Computed values

At the RPBE//rev-vdW-DF2 level, the surface reaction between MoO2Cl2* and AlH3* giving AlH3Cl* and MoO2Cl* on molybdenum (110) (remark: only an estimate, as no saddle converged) shows an Ea relative to separately adsorbed reactants of 1.62 eV.
At the rev-vdW-DF2 level, the reaction Ru(cymene)* + O* → Ru* + cyclo[C(CH(CH3)2)CHCHC(CH3)(O)CHCH]* on Ru(10-11) (cymene: p-cymene) (remark: this method missed its lab check; the saddle is only one stage's, and another may be higher; DFT didn't follow the whole path) shows an Ea relative to separately adsorbed reactants of 2.40 eV.